Calculated properties

Compound & Symmetry & System & Theory & Result \\
\hline
monoclinic NbW$_2$Mo$_8$ & C2/m, monoclinic & - & LDA & near-Fermi-level density of states (DOS, window half-width ≈ 0.4 eV) 0.581 states/eV per atom \\
orthorhombic NiGe & Pnma & +0.75% shear strain between [010] and [100] & PBEsol & near-Fermi-level density of states (DOS, window half-width ≈ 0.2 eV) 0.300 states/eV per atom; E$_{strained}$ − E$_{unstrained}$ 0.279 meV atom⁻¹; shear stress 0.897 GPa \\
monoclinic C$_{31}$H$_{19}$N$_3$ & Cc, monoclinic & -1.5% biaxial strain in the (001) plane & HSE06+D3(BJ) & calculated minimum direct band gap 3.175 eV \\
monoclinic TaVSi$_6$C$_8$ & Pm, monoclinic & +3% uniaxial strain along [100], other dimensions held & r²SCAN & total magnetic moment per atom 0.08 Bohr magnetons per atom \\